DFT results

Q: What does r²SCAN give for MgPd7As2Te2 (space group #139)?
A: The Te quadrupolar asymmetry parameter ηQ is 0.00.

Task: estimate the r²SCAN result for ordered LiHf0.5Zr0.5IrGe (space group #115).
Answer: Zr quadrupolar asymmetry parameter ηQ 0.00, absolute value of the nuclear quadrupole coupling constant of zirconium 1.46 MHz and maximum zirconium nuclear quadrupole resonance (NQR) frequency 0.439 MHz

Q: What does r²SCAN give for strontium copper aluminum selenide (SrCu2AlSe4) (space group #121)?
A: The Al quadrupolar asymmetry parameter ηQ is 0.00, the absolute value of the nuclear quadrupole coupling constant of aluminum is 0.179 MHz, the maximum aluminum nuclear quadrupole resonance (NQR) frequency is 0.054 MHz, the Vzz(Se) is -17.9 ×10²¹ V/m² and the Se quadrupolar asymmetry parameter ηQ is 0.56.

Task: estimate the r²SCAN result for lithium copper arsenide (Li2CuAs) (space group #194).
Answer: As quadrupolar asymmetry parameter ηQ 0.00, absolute value of the nuclear quadrupole coupling constant of arsenic 11.1 MHz and maximum arsenic nuclear quadrupole resonance (NQR) frequency 5.53 MHz